Computed values

compound, space group, case, functional, remark, result
Ti2VC2Si, P-6m2, -, DFT-LDA, -, density of states N(E) averaged over approximately E_F ± 0.4 eV 0.411 states/eV per atom
Li3HfZr2Se6, P-31m, -, HSE06 hybrid DFT, -, density of states N(E) averaged over approximately E_F ± 0.4 eV 0.331 states/eV per atom; isotropic shear modulus μ (Hill approximation) 38.88 GPa; Young's modulus (Voigt–Reuss–Hill average) 95.02 GPa; max. Γ phonon freq. (computed cell) 320.2 cm^-1; excess enthalpy over a mechanical mixture of P-3m1 LiZrSe2 and P-3m1 LiHfSe2 -1.983 meV/atom; ν_VRH 0.222
orthorhombic V3Cr2W7, Immm, +3.6% biaxial strain in the (100) plane, DFT-LDA, -, density of states N(E) averaged over approximately E_F ± 0.4 eV 0.576 states/eV per atom
tetragonal Pd2Ni4ZnCd5, I4/mmm, at 4.5 GPa, GGA-PBEsol, -, density of states N(E) averaged over approximately E_F ± 0.4 eV 0.398 states/eV per atom
tetragonal BaSr4Mg, P4/mmm, -, GGA-PBEsol, -, density of states N(E) averaged over approximately E_F ± 0.4 eV 1.358 states/eV per atom; max. Γ phonon freq. (computed cell) 167.4 cm^-1
monoclinic Sc6Bi2PS3, C2/m, -, r2SCAN meta-GGA, -, density of states N(E) averaged over approximately E_F ± 0.4 eV 0.423 states/eV per atom
monoclinic Pd10CdIn, C2/m, -, GGA-PBEsol, doubtful: it relaxed to a cell whose proportions differ from the given one's by over 8%, density of states N(E) averaged over approximately E_F ± 0.4 eV 0.938 states/eV per atom; isotropic shear modulus μ (Hill approximation) 56.21 GPa; Young's modulus (Voigt–Reuss–Hill average) 152.9 GPa; max. Γ phonon freq. (computed cell) 221.0 cm^-1; excess enthalpy over a mechanical mixture of Cmmm Pd5In and Cmmm Pd5Cd -2.332 meV/atom; ν_VRH 0.360
D022 NbAl3, -, -, r2SCAN meta-GGA, -, density of states N(E) averaged over approximately E_F ± 0.4 eV 0.160 states/eV per atom
orthorhombic Sr2CuPdAl6, Amm2, -, GGA-PBEsol, -, density of states N(E) averaged over approximately E_F ± 0.4 eV 0.419 states/eV per atom; max. Γ phonon freq. (computed cell) 317.8 cm^-1; excess enthalpy over a mechanical mixture of I4mm SrPdAl3 and I4mm SrCuAl3 -1.197 meV/atom
orthorhombic PtSiGe, Pmn21, -, GGA-PBEsol, -, density of states N(E) averaged over approximately E_F ± 0.4 eV 0.354 states/eV per atom; isotropic shear modulus μ (Hill approximation) 62.40 GPa; Young's modulus (Voigt–Reuss–Hill average) 164.0 GPa; max. Γ phonon freq. (computed cell) 397.2 cm^-1; excess enthalpy over a mechanical mixture of Pnnm PtGe2 and Pnnm PtSi2 -3.742 meV/atom; ν_VRH 0.314
triclinic VMoNi10, P-1, -, MS1, -, density of states N(E) averaged over approximately E_F ± 0.4 eV 1.044 states/eV per atom
orthorhombic Ta3TiCo2, Fmm2, -, GGA-PBEsol, -, density of states N(E) averaged over approximately E_F ± 0.4 eV 1.028 states/eV per atom; max. Γ phonon freq. (computed cell) 312.0 cm^-1; excess enthalpy over a mechanical mixture of I4/mcm Ta2Co and I4/mcm Ti2Co 4.988 meV/atom
orthorhombic Ti3NiPd2Ge3, Amm2, -, WC, -, density of states N(E) averaged over approximately E_F ± 0.4 eV 0.675 states/eV per atom
hexagonal In2Sb, P63/mmc, -, r2SCAN meta-GGA, -, density of states N(E) averaged over approximately E_F ± 0.4 eV 0.356 states/eV per atom
monoclinic Ti2TaMoNb2C6, C2, "-1.5% biaxial strain in the (001) plane, other dimensions held", MN15-L, -, density of states N(E) averaged over approximately E_F ± 0.4 eV 0.297 states/eV per atom
monoclinic La4GePTe2, P2/m, -, HSE06 hybrid DFT, -, density of states N(E) averaged over approximately E_F ± 0.4 eV 0.278 states/eV per atom; isotropic shear modulus μ (Hill approximation) 37.00 GPa; Young's modulus (Voigt–Reuss–Hill average) 92.61 GPa; ν_VRH 0.251; v_L (polycrystal) 4.300 km/s; isotropic aggregate V_S 2.478 km/s
cubic Sc4CuAg3, Im-3m, -, WC, -, density of states N(E) averaged over approximately E_F ± 0.4 eV 0.974 states/eV per atom
orthorhombic Ta2NbSnS8, Pmm2, on the lattice of Ta2NbVS8, r2SCAN+D3(BJ), -, density of states N(E) averaged over approximately E_F ± 0.4 eV 0.464 states/eV per atom
Rh3Cu6InSn2, C2/m, -, GGA-PBEsol, -, density of states N(E) averaged over approximately E_F ± 0.4 eV 0.366 states/eV per atom
tetragonal Ta2RuAlN2, P4/nmm, -, r2SCAN meta-GGA, -, density of states N(E) averaged over approximately E_F ± 0.4 eV 0.417 states/eV per atom
orthorhombic La3Hf2ScGa6, Cmmm, -, r2SCAN meta-GGA, -, density of states N(E) averaged over approximately E_F ± 0.4 eV 0.689 states/eV per atom; max. Γ phonon freq. (computed cell) 219.0 cm^-1
monoclinic Y3GeTe2, C2/m, -, GGA-PBEsol, -, density of states N(E) averaged over approximately E_F ± 0.4 eV 0.337 states/eV per atom
monoclinic Mg5NbO6, C2/m, -, GGA-PBEsol, "doubtful: a missing or small moment may come from starting with too little spin, or none", density of states N(E) averaged over approximately E_F ± 0.4 eV 0.569 states/eV per atom; isotropic shear modulus μ (Hill approximation) 85.69 GPa; Young's modulus (Voigt–Reuss–Hill average) 217.9 GPa
half-Heusler DyPtSb, -, -, HSE06 hybrid DFT, -, density of states N(E) averaged over approximately E_F ± 0.4 eV 1.309 states/eV per atom; spin polarization P close to the Fermi level -99.47 %; maximum local spin moment 5.018 Bohr magnetons
monoclinic AlNb2Mo3, P2/m, -, HSEsol, -, density of states N(E) averaged over approximately E_F ± 0.4 eV 0.610 states/eV per atom
TaVCu6Zn4, I4/mmm, at 10 GPa, HSE06 hybrid DFT, doubtful: it relaxed to a cell whose proportions differ from the given one's by over 8%, density of states N(E) averaged over approximately E_F ± 0.4 eV 0.336 states/eV per atom
triclinic HfZrTiTe3S3, P1, -, optB88-vdW, -, density of states N(E) averaged over approximately E_F ± 0.4 eV 0.293 states/eV per atom; excess enthalpy over a mechanical mixture of R3 HfZrTiS6 and R3 HfZrTiTe6 12.59 meV/atom
monoclinic BaLaAu2Sn2, C2/m, -, GGA-PBEsol, -, density of states N(E) averaged over approximately E_F ± 0.4 eV 0.432 states/eV per atom
tetragonal Y4Co2Pt2BC, I4/mmm, -, r2SCAN meta-GGA, -, density of states N(E) averaged over approximately E_F ± 0.4 eV 0.553 states/eV per atom; max. Γ phonon freq. (computed cell) 844.8 cm^-1
C14 Be2Mo, P63/mmc, -, DFT-LDA, -, density of states N(E) averaged over approximately E_F ± 0.4 eV 0.302 states/eV per atom
orthorhombic VMo3, Immm, -, vdW-DF3-opt2, -, density of states N(E) averaged over approximately E_F ± 0.4 eV 0.574 states/eV per atom
orthorhombic MgFeO4, Pnc2, -, GGA-PBEsol, -, density of states N(E) averaged over approximately E_F ± 0.4 eV 0.394 states/eV per atom; spin polarization P close to the Fermi level 59.80 %; isotropic shear modulus μ (Hill approximation) 42.71 GPa; Young's modulus (Voigt–Reuss–Hill average) 114.7 GPa; maximum local spin moment 1.603 Bohr magnetons; ν_VRH 0.343